Q: What does r²SCAN give for manganese cobalt hydride (Mn2CoH7) (space group Imm2, No. 44)?
A: The largest atomic magnetic moment is 3.38 μB, the μ_0M_s is 0.00 T and the magnetic energy difference ΔE = E_other − EFM (lowest-energy other order) is -166 meV per magnetic atom.